According to r2SCAN meta-GGA, Ag2In3Mg3 in R32 has a principal component of the electric field gradient at the indium site of -13.1 ×10²¹ V/m², a (Vxx − Vyy)/Vzz at the In site of 0.05, an In quadrupolar coupling constant CQ (absolute value) of 245 MHz and a position of the highest-frequency peak in the indium NQR spectrum of 40.8 MHz.

According to r2SCAN+rVV10, AlO3Sb in R-3 has a principal component of the electric field gradient at the aluminum site of 0.32 ×10²¹ V/m², a (Vxx − Vyy)/Vzz at the Al site of 0.00, an Al quadrupolar coupling constant CQ (absolute value) of 1.13 MHz, a position of the highest-frequency peak in the aluminum NQR spectrum of 0.340 MHz, a principal component of the electric field gradient at the antimony site of -37.7 ×10²¹ V/m² and a (Vxx − Vyy)/Vzz at the Sb site of 0.00.

At the r2SCAN meta-GGA level, Al7Ca3Cu2 in R-3m shows a principal component of the electric field gradient at the copper site of -0.95 ×10²¹ V/m², a (Vxx − Vyy)/Vzz at the Cu site of 0.00, a Cu quadrupolar coupling constant CQ (absolute value) of 5.08 MHz and a position of the highest-frequency peak in the copper NQR spectrum of 2.54 MHz.

At the r2SCAN meta-GGA level, CaNi2Sb2 in C2/m shows a principal component of the electric field gradient at the calcium site of -1.55 ×10²¹ V/m², a (Vxx − Vyy)/Vzz at the Ca site of 0.68, a Ca quadrupolar coupling constant CQ (absolute value) of 1.53 MHz, a position of the highest-frequency peak in the calcium NQR spectrum of 0.311 MHz, a principal component of the electric field gradient at the nickel site of 2.14 ×10²¹ V/m² and a (Vxx − Vyy)/Vzz at the Ni site of 0.08.

According to r2SCAN meta-GGA, Al6Ga2Rh in P-62m has a principal component of the electric field gradient at the rhodium site of 8.44 ×10²¹ V/m², a (Vxx − Vyy)/Vzz at the Rh site of 0.00, a principal component of the electric field gradient at the gallium site of 6.87 ×10²¹ V/m², a (Vxx − Vyy)/Vzz at the Ga site of 0.00, a Ga quadrupolar coupling constant CQ (absolute value) of 28.4 MHz and a position of the highest-frequency peak in the gallium NQR spectrum of 14.2 MHz.

According to r2SCAN+rVV10, GaLa4OSb in Cmcm has a principal component of the electric field gradient at the gallium site of -1.89 ×10²¹ V/m², a (Vxx − Vyy)/Vzz at the Ga site of 0.67, a Ga quadrupolar coupling constant CQ (absolute value) of 7.83 MHz, a position of the highest-frequency peak in the gallium NQR spectrum of 4.20 MHz, a principal component of the electric field gradient at the antimony site of 5.76 ×10²¹ V/m² and a (Vxx − Vyy)/Vzz at the Sb site of 0.13.

At the r2SCAN+U level, Ca2CrWO6 in P-1 shows a principal component of the electric field gradient at the calcium site of -2.89 ×10²¹ V/m², a (Vxx − Vyy)/Vzz at the Ca site of 0.50, a Ca quadrupolar coupling constant CQ (absolute value) of 2.85 MHz, a position of the highest-frequency peak in the calcium NQR spectrum of 0.595 MHz, a principal component of the electric field gradient at the chromium site of 1.56 ×10²¹ V/m² and a (Vxx − Vyy)/Vzz at the Cr site of 0.23.

At the r2SCAN meta-GGA level, Pu2C3-type gadolinium sesquicarbide shows a principal component of the electric field gradient at the gadolinium site of -11.8 ×10²¹ V/m², a (Vxx − Vyy)/Vzz at the Gd site of 0.00, a Gd quadrupolar coupling constant CQ (absolute value) of 363 MHz, a position of the highest-frequency peak in the gadolinium NQR spectrum of 182 MHz, a principal component of the electric field gradient at the carbon site of -4.32 ×10²¹ V/m² and a (Vxx − Vyy)/Vzz at the C site of 0.32.